Computed values

clean (-111)-oriented monoclinic ZrO2 surface, surface Zr atom (bonded to 6 O and H, and to C of the adsorbate; 1.5 Å below the adsorbate-free surface's top heavy atom) beside intact adsorbed Zr(NEtMe)4, adsorbate coverage of 0.75 per nm²; PBEsol ΔSCF on r²SCAN+rVV10 geometries (remark: its lab check passed, but had no case like this; its calibration, in a metal, may not carry over; less sure, as electrons probably drifted into a level that the hole pulls down; less sure for a transition metal in a compound); BE(Zr 3d5/2) relative to E_vac of the surface prior to adsorption (single-line experimental calibration): 186.31 eV
gaseous Mo(SiH3)CpCl2; ωB97X-D3(BJ); dipole moment: 5.84 D
AlN(0001), with NH2 on three in four of the top Al atoms and NH3 on the rest, then modified (NH2 replaced by Cl: 1.0 per nm²), recoil ejection of Cl from the surface, kick along the outward normal to the Cl atom, which has 1 Cl-Al bond to the surface and lies 0.22 Å below the highest atom, 1.00 nm² cell at 0 K; r2SCAN (remark: not checked against measurements); unrelaxed removal energy of neutral Cl (all atoms fixed): 5.34 eV
homogeneous gas-phase ligand exchange Mo(N(CH3)2)4 + SiH2I2 → Mo(N(CH3)2)3I + SiH2IN(CH3)2; PBE0-D3(BJ)//ωB97X-D3(BJ) (remark: not checked against measurements; part of the path wasn't followed, so the barrier may be higher; one step's saddle wasn't found in DFT); TS enthalpy at 298 K relative to separated reactants (singlet pathway, step 2 of 2): 10.5 kJ/mol
zinc-blende GaAs (F-43m), Bi at the Ga position (Bi_Ga), spin state with total moment 1 μB for defect charge +1 and 0 μB for defect charge 0; HSE06; configuration coordinate displacement ΔQ for the +1/0 transition: 1.42 amu^½ Å; peak atomic displacement for the +1/0 charge-state pair: 0.06 Å
gas-phase dissociation Ni(CO)3(CNMe)⁻ (in loosely held pieces) → Ni(CO)3⁻ + CNMe, CNMe: methyl isocyanide; ωB97M-V//ωB97X-D3(BJ) (remark: not checked against measurements; the double hybrid and the other functionals disagree); energy of dissociation at 0 K: 0.41 eV
Na on W's site in amorphous WSi2, mean over sites; PBEsol on r²SCAN geometries (remark: not checked against measurements; a learned potential made the glass; the glass settled further at some sites; some hops don't start from their lowest state; sites were chosen for an easy hop of the host's atom); migration energy for exchange with a neighbouring W vacancy: 0.92 eV
hexagonal GaN, P-Be pair (P_N–Be_Ga), charge 0, spin 1/2, about Cs symmetry, nucleus: N with 1 Be at 1.73 Å and 3 Ga at 1.96 to 1.97 Å, 2.99 Å from the atom with the most spin, mean of 2 alike; r²SCAN on HSE06 geometries; ¹⁴N quadrupole coupling constant e²qQ/h: -0.95 MHz; integrated spin magnetization in the atom's Voronoi volume: 0.077 electrons
monoclinic HfO2 (P2_1/c), Si-Nb pair (Si_Hf–Nb_Hf), q = 0, point group C1; RPBE at r²SCAN's lattice; average Si–O bond length over 3 bonds to the defect Si: 1.680 Å
anatase TiO2 with 1 Dy for Ti and 1 interstitial H in 16 formula units, lowest arrangement found, stress-free, space group Pm, the ideal anatase cell's axes a ≤ b; PBEsol (remark: the same calculation in r2SCAN+rVV10 missed its lab check; functionals disagree on whether it's polar); soft-mode frequency along the a axis: 235 cm⁻¹; soft-mode frequency (E ∥ b): 227 cm⁻¹; soft-mode wavenumber along c: 269 cm⁻¹; relative contribution of the soft mode to the lattice dielectric constant along a: 0.50; relative weight of the soft mode in the phonon part of the permittivity (E ∥ b): 0.11; soft-mode fraction of the ionic dielectric tensor component ε_ion,cc: 0.14
zircon-type ZrSiO4, Mo at the Zr position (Mo_Zr); HSE06; nearest-neighbour Mo–O distance, charge state +2: 1.97 Å; displacement of Mo from the lattice site in charge state +2: 0.00 Å; nearest-neighbour Mo–O distance, charge state +1: 2.06 Å; displacement of Mo from the lattice site in charge state +1: 0.00 Å; nearest-neighbour Mo–O distance, charge state 0: 2.04 Å; displacement of Mo from the lattice site in charge state 0: 0.20 Å
amorphous indium gallium oxide with an atomic In:Ga ratio of 3:1, O atom (bonded to 1 In and 2 Ga; 3.87 Å from the defect) at an O vacancy with one H 3.6 Å away (charge -1; as H on metal; the missing O was bonded to 3 In and 1 Ga; the metals nearest to the vacant site are Ga at 1.3 Å, In at 1.7 Å, In at 2.6 Å, In at 2.6 Å and In at 3.7 Å); LAK on r²SCAN geometries (remark: such values missed their lab check; a learned potential made the glass; metals trap two of the electrons, and in HSE06 such forms are almost never as stable as charge +1); ¹⁷O QCC (C_Q): 5.41 MHz
interstitial O near the interface of GeO2 on Ge(001), 1.2 Å into the Ge from interface 1, bonded to 2 Ge at charge 0, bonded to 2 Ge at charge -2; HSE06 (remark: one site in one model; the defect moves or rebonds away from this site); spin-only total magnetic moment of the supercell, charge state 0: 0.00 μ_B; length of the shortest bond formed by the O atom, with Ge, charge state 0: 1.757 Å; IAO atomic charge of O for the defect in charge state 0: -0.85 e
parallel bilayer of GaSe-type InS on SnSe2 in AbC CaaC stacking, stacking written from the bottom layer up, anion sites capitalized, lattice mismatch fully accommodated by strain; LDA (remark: not checked against measurements); energy relative to AbC AbbA stacking: 82.78 meV per unit cell; interlayer distance between facing atomic planes: 3.653 Å; dipole potential step (upper vacuum relative to lower vacuum): 10.5 mV
bare Cu(110), ordered monolayer of the thiol C12H26S (R-SH → RS* + ½ H2, R = dodecyl), 4.46 molecules per nm², 2 per cell; rev-vdW-DF2 (remark: this kind of calculation missed its lab check; without the metal adatoms that real thiolates bind); coating thickness t (highest atom of the surface before coating to highest atom of the monolayer, H ignored): 13.1 Å
ZrN (Fm-3m), Fe migration by the vacancy mechanism, on N's site, paired with a vacancy of N; r2SCAN (remark: not checked against measurements); solute–vacancy binding energy (positive = attractive): 0.02 eV
C on Ga's site with added H near the interface of Si3N4 on the polar faces of GaN, d = 5.7 Å into GaN, interface 1: Ga-polar GaN(0001)/Si3N4; r2SCAN (remark: one site in one model; shallow levels aren't counted; the passivant doesn't stay bonded at the defect); equilibrium charge state with E_F = E_VBM of GaN: 2 e; stable charge state at the CBM of GaN: 0.00 e
Al(CH3CH(CH2)CH3)3 adsorbed on Al-terminated RuAl(100) precovered with 1.9 (EtCp) per nm², 1.61 nm² cell; optB88-vdW//rev-vdW-DF2 (remark: the same calculation in rev-vdW-DF2 missed its lab check on clean surfaces; the layer rearranges into a lower form than its reference); ΔE_ads (negative for stable adsorption): -1.28 eV
Mo(OH)3F3 + H2O → Mo(OH)4F2 + HF (gas-phase protonolysis); ωB97M-V//ωB97X-D3(BJ); Eckart tunnelling correction κ for the highest-energy TS at 100 °C: 1; Eckart tunnelling correction κ for the highest-energy TS at 200 °C: 1; Eckart tunnelling correction κ for the highest-energy TS at 300 °C: 1; Eckart tunnelling correction κ for the highest-energy TS at 400 °C: 1
tetragonal perovskite TiPbO3, Sr at the Pb position (Sr_Pb); HSE06; single stable charge state of the dopant: 0.00 e
α-cristobalite SiO2(101) surface with 4.9 single silanol groups/nm², reaction O-InMe(dmp)* + NH3 → O-In(NH2)(dmp)* + CH4 (co-reactant's ligand exchange; following O-H* + InMe2(dmp) → O-InMe(dmp)* + CH4; the grafted In is bonded to one O of the surface; dmp = 3-dimethylaminopropyl), simulation cell of area 1.63 nm²; transition-state theory on rev-vdW-DF2//r²SCAN+rVV10 (remark: r2SCAN+rVV10 missed its lab check on barriers; a higher saddle may lie on the way); common logarithm of the rate coefficient in s⁻¹ for reaction from the adsorbed state at T = 300 °C: 1.7; common logarithm of the rate coefficient in s⁻¹ for reaction from the adsorbed state at T = 400 °C: 3.2
ruthenium (0001) bearing a complete H adlayer in the fcc positions, Mo atom (in C12H31MoN4, which has no bond to the surface; bonded to 4 N) of reacted Mo(NtBu)2(NMe2)2 (turned into C12H31MoN4 (with H from the slab, with no bond to the surface)), adsorbate coverage of 0.63 per nm²; r²SCAN on r²SCAN+rVV10 geometries (remark: other products may be lower); atoms-in-molecules (AIM) charge on Mo in the ground state: 2.16 e
one nitrogen atom adsorbed on a 1T-phase ZrS2 monolayer; r²SCAN+rVV10 (remark: may depend on the cell and k-mesh); shortest adatom–S bond length at the saddle point of the hop with the lowest activation energy: 1.59 Å; elevation above the unadsorbed surface's outermost atom at the activated state of the easiest hop: 1.48 Å; Bader charge at the transition state of the lowest-barrier hop: -0.75 e; absolute Hirshfeld spin moment of the adatom at the saddle point of the easiest hop: 1.23 μ_B
amorphous indium zinc oxide with an atomic In:Zn ratio of 2:1, In atom (bonded to 6 O; 2.71 Å from the defect) at interstitial H (charge -1; as a hydroxyl; nearest metals Zn at 2.4 Å, Zn at 2.6 Å, In at 2.7 Å, In at 2.8 Å and In at 2.8 Å); r2SCAN (remark: such values missed their lab check, which had only other elements; a learned potential made the glass; it may ionize in a larger cell; metals trap two of the electrons, and in HSE06 such forms are almost never as stable as charge +1); ¹¹⁵In C_Q: 167 MHz; electric-field-gradient (EFG) asymmetry η: 0.74
an As dangling bond (backed by three Ga) with added Cl near the interface of HfO2 on GaAs(110), 1.1 Å into the GaAs from interface 2, the lower (110) face of GaAs against HfO2; TASK (remark: one site in one model; a lower structure may be missing; the passivant doesn't stay bonded at the defect; the defect moves or rebonds away from this site; its depth differs with its charge; the same calculation in HSE06 missed its lab check); thermodynamic charge-state transition energy (-1/-2) from the valence band top of GaAs: 0.38 eV
reaction Ni(dmap)2* → Ni(CH3N(CH3)CH2C(CH3)O)(dmap)* + H* on Ni/Si-terminated NiSi(111) precovered with 2.6 Si per nm², 1.54 nm² cell, dmap: 1-dimethylamino-2-propoxide; harmonic transition-state theory on rev-vdW-DF2 (remark: this method missed its lab check on clean surfaces' barriers; the barrier may be too high, as the path starts above the reactants' lowest state; may be too fast, as any rise to the separated fragments isn't counted); log10 k_fwd (s⁻¹) at 200 °C: 3.4; log10 k_fwd (s⁻¹) at 300 °C: 5.1; log10 k_fwd (s⁻¹) at 400 °C: 6.3; log₁₀ of the surface reaction probability per collision from the gas phase at 300 °C: 0.0
Al (Fm-3m), vacancy-mediated migration of Ti, substitutional on the Al site, paired with V_Al; optB86b-vdW on r²SCAN geometries (remark: the same calculation in r2SCAN missed its lab check on differences between solutes); activation energy of diffusion with equilibrium vacancies: 1.96 eV; diffusion activation energy at constant vacancy concentration: 1.44 eV
NiCl2 (10-14), ligand transfer Cl* + Sn(acac)2 → acac* + SnCl(acac), which hands acac to a top Ni atom (originally bonded to 5 Cl), cell area 1.44 nm²; rev-vdW-DF2//r²SCAN+rVV10 (remark: not checked against measurements; crowded by its periodic images); adsorption energy of the reactant in the initial state, negative when bound: -1.34 eV
non-crystalline Ru24W36C40, rapidly cooled from the liquid state; r²SCAN on PBEsol geometries (remark: some light atoms bonded to each other; not fully relaxed; a learned potential made the glass); DOS at E_F: 0.46 states/(eV atom)
ZrCpCl3 + AlH3 → ZrCpCl2 + AlH3Cl reaction on Al-terminated ZrAl3(110) in the D0_23 structure, all species adsorbed; RPBE//rev-vdW-DF2 (remark: the saddle is mainly another motion than the bond's breaking; further bonds break past the saddle); activation energy relative to the separately adsorbed reactants: 0.60 eV
clean Pd(111), surface Pd atom (bonded to 9 Pd, and to C of the adsorbate; 0.1 Å above the adsorbate-free surface's top heavy atom) beside reacted MgCp2 (split into C5H5Mg (on Pd) and C5H5 (on Pd)), adsorbate coverage of 0.95 per nm²; r²SCAN+rVV10 (remark: other products may be lower); min. Pd-Pd bond distance: 2.72 Å; largest bonded Pd–Pd distance: 2.80 Å; interatomic distance of the Pd-C bond (substrate to adsorbate): 2.09 Å
MoO2Br2 + CH3SH → MoO2(CH3S)Br + HBr (gas-phase protonolysis); transition-state theory with Eckart tunneling on r²SCAN-D4//ωB97X-D3(BJ) (remark: the same calculation in ωB97M-V missed its lab check on rates); log10(k_∞/cm³ molecule⁻¹ s⁻¹) at 100 °C: -21.3; log10(k_∞/cm³ molecule⁻¹ s⁻¹) at 200 °C: -19.9; log10(k_∞/cm³ molecule⁻¹ s⁻¹) at 300 °C: -18.9; log10(k_∞/cm³ molecule⁻¹ s⁻¹) at 400 °C: -18.2